## gaseous AlH(PH3), name: hydrido(phosphine)aluminium
ωB97M-V//ωB97X-D3(BJ) results
cation relaxation energy (E_relaxed − E_neutral geometry): -0.42 eV
energy of the optimised anion relative to the vertically formed anion: -0.05 eV

## gaseous Mo(CO)4(CNMe), name: tetracarbonyl(methyl isocyanide)molybdenum
ωB97M-V//ωB97X-D3(BJ) results
cation relaxation energy (E_relaxed − E_neutral geometry): -0.28 eV
energy of the optimised anion relative to the vertically formed anion: -0.19 eV

## gaseous SiF3(NH2), name: aminotrifluorosilane
ωB97M-V//ωB97X-D3(BJ) results
cation relaxation energy (E_relaxed − E_neutral geometry): -0.76 eV

## gaseous MoBr, name: molybdenum monobromide
ωB97M-V//ωB97X-D3(BJ) results
cation relaxation energy (E_relaxed − E_neutral geometry): -0.04 eV
energy of the optimised anion relative to the vertically formed anion: -0.18 eV

## gaseous TaCl5(thf), name: pentachloro(tetrahydrofuran)tantalum
ωB97M-V//ωB97X-D3(BJ) results
cation relaxation energy (E_relaxed − E_neutral geometry): -0.99 eV
energy of the optimised anion relative to the vertically formed anion: -0.30 eV

## gaseous FeI, name: iron monoiodide
ωB97M-V//ωB97X-D3(BJ) results
remark: a ground state's spin is unsure
cation relaxation energy (E_relaxed − E_neutral geometry): -0.12 eV
energy of the optimised anion relative to the vertically formed anion: -0.05 eV

## gaseous SiH2(NCO), name: dihydrido(isocyanato)silicon
ωB97M-V//ωB97X-D3(BJ) results
cation relaxation energy (E_relaxed − E_neutral geometry): -1.04 eV
energy of the optimised anion relative to the vertically formed anion: -0.65 eV

## gaseous Rh(CO)3(NO), name: tricarbonyl(nitrosyl)rhodium
ωB97M-V//ωB97X-D3(BJ) results
cation relaxation energy (E_relaxed − E_neutral geometry): -1.47 eV
energy of the optimised anion relative to the vertically formed anion: -0.90 eV

## gaseous RhBr(CO)3, name: bromotricarbonylrhodium
ωB97M-V//ωB97X-D3(BJ) results
cation relaxation energy (E_relaxed − E_neutral geometry): -0.30 eV
energy of the optimised anion relative to the vertically formed anion: -0.40 eV

## gaseous Si(NH2)(OMe), name: amido(methoxo)silicon
ωB97M-V//ωB97X-D3(BJ) results
cation relaxation energy (E_relaxed − E_neutral geometry): -0.54 eV

## gaseous Mg(NEt2)(OH), name: (diethylamido)(hydroxo)magnesium
ωB97M-V//ωB97X-D3(BJ) results
cation relaxation energy (E_relaxed − E_neutral geometry): -0.22 eV

## gaseous TaO(OMe)2, name: dimethoxooxotantalum
ωB97M-V//ωB97X-D3(BJ) results
cation relaxation energy (E_relaxed − E_neutral geometry): -0.47 eV
energy of the optimised anion relative to the vertically formed anion: -0.10 eV

## gaseous GaCl2I, name: dichloroiodogallium
ωB97M-V//ωB97X-D3(BJ) results
cation relaxation energy (E_relaxed − E_neutral geometry): -0.39 eV
energy of the optimised anion relative to the vertically formed anion: -1.38 eV

## gaseous Si2HCl5, name: pentachlorodisilane
ωB97M-V//ωB97X-D3(BJ) results
cation relaxation energy (E_relaxed − E_neutral geometry): -0.75 eV

## gaseous WCl4Br, name: bromotetrachlorotungsten
ωB97M-V//ωB97X-D3(BJ) results
cation relaxation energy (E_relaxed − E_neutral geometry): -0.15 eV
energy of the optimised anion relative to the vertically formed anion: -0.33 eV

## gaseous Ta(O)H, name: hydridooxotantalum
ωB97M-V//ωB97X-D3(BJ) results
remark: a ground state's spin is unsure
cation relaxation energy (E_relaxed − E_neutral geometry): -0.13 eV
energy of the optimised anion relative to the vertically formed anion: -0.02 eV

## gaseous Ge(NMe2)2, name: bis(dimethylamido)germanium
ωB97M-V//ωB97X-D3(BJ) results
cation relaxation energy (E_relaxed − E_neutral geometry): -0.31 eV

## gaseous TeH(OMe), name: hydrido(methoxo)tellurium
ωB97M-V//ωB97X-D3(BJ) results
cation relaxation energy (E_relaxed − E_neutral geometry): -0.32 eV

## gaseous Mo(CO)(NO), name: carbonyl(nitrosyl)molybdenum
ωB97M-V//ωB97X-D3(BJ) results
remark: a ground state's spin is unsure; spin-contaminated
cation relaxation energy (E_relaxed − E_neutral geometry): -0.34 eV
energy of the optimised anion relative to the vertically formed anion: -0.03 eV

## gaseous TeI, name: tellurium monoiodide
ωB97M-V//ωB97X-D3(BJ) results
cation relaxation energy (E_relaxed − E_neutral geometry): -0.02 eV
energy of the optimised anion relative to the vertically formed anion: -0.11 eV

## gaseous InHMe2, name: hydridodimethylindium
ωB97M-V//ωB97X-D3(BJ) results
cation relaxation energy (E_relaxed − E_neutral geometry): -0.99 eV

## gaseous ZrOBr, name: bromooxozirconium
ωB97M-V//ωB97X-D3(BJ) results
cation relaxation energy (E_relaxed − E_neutral geometry): -0.10 eV

## gaseous In(vinyl), name: vinylindium
ωB97M-V//ωB97X-D3(BJ) results
cation relaxation energy (E_relaxed − E_neutral geometry): -0.19 eV
energy of the optimised anion relative to the vertically formed anion: -0.08 eV

## gaseous InBr3(NCMe), name: (acetonitrile)tribromoindium
ωB97M-V//ωB97X-D3(BJ) results
cation relaxation energy (E_relaxed − E_neutral geometry): -0.89 eV
E_anion(relaxed, weakly bound fragments) − E_anion(neutral geometry): -1.95 eV